Calculations on the gas-phase dissociation TeO2Cl2 → TeO2Cl + Cl with ωB97M-V//ωB97X-D3(BJ) (remark: not checked against measurements) yield a bond dissociation energy at 0 K of 2.19 eV. Calculations on an O atom (bonded to 2 In and 2 Zn; 3.13 Å from the defect) at an O vacancy (charge 0; the missing O was bonded to 2 In and 2 Zn; nearest metals Zn at 1.6 Å, In at 2.0 Å, Zn at 2.1 Å, In at 2.3 Å and Zn at 3.4 Å) in amorphous In-Zn oxide (In:Zn = 1:1) with HSE06 on r²SCAN geometries (remark: such values missed their lab check; a learned potential made the glass; it may ionize in a larger cell; the sign means little, as η is near 1) yield a ¹⁷O quadrupole coupling constant (C_Q) of 1.76 MHz. With LAK on r²SCAN geometries, we obtain for an O atom (bonded to 3 In and 1 Zn; 2.82 Å from the defect) at an O vacancy holding one H (charge -1; as H on metal; the missing O was bonded to 1 In and 2 Zn; nearest metals Zn at 1.9 Å, In at 2.2 Å, Zn at 2.4 Å, Ga at 3.0 Å and Zn at 3.5 Å) in InGaZnO4 (amorphous) (remark: such values missed their lab check; a learned potential made the glass; metals trap two of the electrons, and in HSE06 such forms are almost never as stable as charge +1) a ¹⁷O quadrupole coupling constant (C_Q) of 2.84 MHz. With r²SCAN, we obtain for Hf0.5Zr0.5O2:Er (Pca2₁, 6.25% cation-site substitution, 1.56% of O sites vacant for charge balance) ((111) film, -2% biaxial strain, one Hf15Zr15Er2O63 SQS) (remark: not checked against measurements) a mean strain-clamped static permittivity, electronic plus ionic of 22.5, an ε_⊥ (static, normal to the film plane, fixed strain) of 23.3, a one third of the trace of the optical dielectric tensor of 4.81, a long-axis (a) static dielectric constant, strain-clamped of 19.4, an ε_b at fixed strain (static) of 23.5 and a polar-axis (c) static dielectric constant, strain-clamped of 24.7. With PBEsol ΔSCF on r²SCAN+rVV10 geometries, we obtain for a surface Hf atom (bonded to 6 O, and to Cl of the adsorbate; 1.8 Å below the adsorbate-free surface's top heavy atom; one of 2 alike) beside intact adsorbed SiCl4 on hydroxylated monoclinic HfO2(-111) surface (2.3 terminal OH/nm², 2.3 bridging OH/nm²) (θ = 0.76 nm⁻²) (remark: its lab check passed, but had no case like this; at best metastable, as a reacted form is lower; less sure for a transition metal in a compound) a Hf 4f7/2 chemical shift referenced to the substrate's own Hf 4f7/2 line of 0.05 eV. Calculations on Si–Br bond rupture in liquid water by H2O attack on Si(SiH3)3–Br (a model cluster for halogen-etched Si) (extra explicit H2O: 3, medium: pure water, mechanism: associative) with ωB97M-V/SMD//B3LYP-D4 (remark: this method missed its lab check; rough, as its top isn't a saddle) yield an effective activation Gibbs energy at 25 °C (maximum rise above the lowest preceding minimum, reactants included) of 22.1 kJ mol⁻¹ and a log10 of the Eyring rate constant per bond (s⁻¹) in pure water at 25 °C of 8.9. Calculations on the gas-phase dissociative ionization e⁻ + Mo(cod) → Mo⁺ + cod + 2 e⁻ (cod: 1,5-cyclooctadiene) with B2GP-PLYP-D3(BJ)//ωB97X-D3(BJ) (remark: not checked against measurements) yield a thermochemical onset at 0 K of 9.00 eV. Calculations on a •N≡Ga3 center near the SiO2 interface with polar GaN surfaces (0.9 Å into the GaN from interface 2, the N face, (000-1), of GaN against SiO2, total charge 0, reaction: N• + H2 → N-H + H) with LC-ωPBE (remark: one path at one site in one model; not checked against measurements) yield an E_IS − E(DB⁰) − E(H2, gas) of 0.04 eV, a final-state energy, E_FS, with the bare neutral dangling bond and H2 in the gas phase as the energy zero of -0.51 eV and a reaction energy referenced to isolated reactants, with the products fully separated of -0.54 eV. Calculations on the reactant complex of the gas-phase reaction HfCp2Cl2 + SiH3OH → Hf(OSiH3)Cp2Cl + HCl (singlet; second reactant: a molecular model of a lone silanol, in its smallest model; surface modeled: silica) with PW6B95-D3(BJ)//ωB97X-D3(BJ) (remark: not checked against measurements) yield a ΔH_298 with respect to the isolated reactants of -28.2 kJ mol⁻¹. With transition-state theory on ωB97M-V//r²SCAN+rVV10, we obtain for tricarbonyl(trimethylenemethane)ruthenium adsorbed on OH-terminated 4H-SiC(0001) (one OH per surface Si atom) (A = 0.98 nm² per cell) (remark: not checked against measurements; on the hexagonally stacked one of this polytype's two terraces) a 150 °C rate constant for desorption as the intact molecule, as log10(k/s⁻¹) of 12.0 and a 250 °C rate constant for desorption as the intact molecule, as log10(k/s⁻¹) of 12.9. Calculations on the H-H pair (H_i–H_i) in 2H-Se2W [P6_3/mmc, no. 194] (2H polytype, at the measured lattice, charge 0, Ci but nearly C2h symmetry, local vibrational mode: the highest of 5, mainly a stretch of H-H) with RPBE yield a vibrational frequency in the harmonic approximation of 4075 cm^-1. With RPBE on rescaled r²SCAN geometries, we obtain for a free-standing (001) nanofilm (thickness 1.18 nm) of tetragonal AsNb [I4_1md, no. 109] (8 atomic layers thick, inequivalent surfaces, Nb-terminated top covered by an ordered oxygen overlayer at 8.3 atoms nm⁻², T = 300 K, current ∥ the less conductive in-plane ⟨100⟩ axis) (remark: not checked against measurements) a ballistic conductance per width G/W at -0.2 eV relative to the Fermi level of 6.31 G₀/nm, a ballistic conductance per width G/W at -0.1 eV relative to the Fermi level of 5.70 G₀/nm, a ballistic conductance per width G/W at +0.1 eV relative to the Fermi level of 3.85 G₀/nm and a ballistic conductance per width G/W at +0.2 eV relative to the Fermi level of 3.83 G₀/nm. With BEEF-vdW on rev-vdW-DF2 geometries, we obtain for an ordered monolayer of the aminosilane C14H16F17NSi (O-H* + R-SiMe2(NMe2) → O-SiMe2R* + HNMe2, R = 1H,1H,2H,2H-perfluorodecyl) on hydroxylated α-quartz SiO2(0001) (9.7 geminal silanols/nm²) (3.25 molecules/nm², 2 per cell) (remark: not checked against measurements) an energy of reaction per attached molecule starting from the unfunctionalised substrate and the gas (negative if downhill) of 0.11 eV. Calculations on a bilayer of α-In2Se3 (fourfold side up) on α-In2Se3 (fourfold side down) midway between AbBcA BaCcB and AbBcA CbAaC stacking (biaxial strain ε = +2%, site order: bottom to top, uppercase = anion) with LDA (remark: not checked against measurements) yield a total energy relative to the AbBcA BaCcB stacking of 29.27 meV per unit cell and an interlayer distance between facing atomic planes of 2.893 angstrom. With r²SCAN+rVV10, we obtain for the reaction BH2* → BH* + H* (decomposition of an adsorbed fragment; the group's H moves to a surface Si atom that is three or more bonds from its site, and its B atom bonds to a surface Si atom that is two bonds from its site) at the two atoms of one dimer (Si-BH2 and Si-H) on otherwise clean Si0.5Ge0.5(001)-(2×1) coherently strained to Si (−2.0% strain) (A = 2.36 nm² per surface cell) (remark: not checked against measurements; a state with two lone dangling bonds may have a lower, spin-polarized form; one random arrangement of the alloy; the surface rearranged as it relaxed) an E_rxn of -0.33 eV. With r²SCAN, we obtain for Ir-site W at the [1-10] symmetric tilt Σ3 (111) grain boundary in CsCl-type IrAl (1 solute atom per 0.62 nm²) (remark: not checked against measurements; the fracture surfaces are metastable) a Rice-Wang change in work of separation per solute atom, solute at its most stable site on either fracture surface (negative if embrittling) of -1.18 eV, a change in ideal work of separation per area, solute in its most stable free-surface site on either side of -0.30 J m-2 and a free-surface segregation energy ΔE_seg^FS in IrAl, relative to the solute on a substitutional bulk site, for the most stable site on either fracture surface (negative = segregation favored) of -0.81 eV.